Calculated properties

- low quartz (silicon(IV) oxide), H interstitial, charge 0, spin 1/2, about C2 symmetry, nucleus: O with 2 Si at 1.61 Å, 2.31 Å from the atom with the most spin, mean of 2 alike: r2SCAN on HSE06 geometries (remark: this charge is never the stable one; in a test radical the isotropic part was over 25% off the all-electron value) isotropic ¹⁷O hyperfine coupling a -34.8 MHz, axial ¹⁷O hyperfine coupling b (A∥ = a + 2b) -4.99 MHz
- m-hafnium(IV) oxide, interstitial Hf, charge +1, spin 1/2, about C1 symmetry, nucleus: O with 4 Hf at 2.11 to 2.25 Å, 2.24 Å from the atom with the most spin: DD-PBE0 on HSE06 geometries isotropic ¹⁷O hyperfine coupling a -4.99 MHz, axial ¹⁷O hyperfine coupling b (A∥ = a + 2b) -2.12 MHz, quadrupole coupling eQVzz/h of ¹⁷O 2.19 MHz, net spin on the atom (in its Voronoi cell) 0.036 electrons